First-principles data

[HSE06 hybrid DFT] TaSi in P213 (remark: doubtful: it includes the strain energy of another functional's geometry): heat of formation = -0.54 eV/atom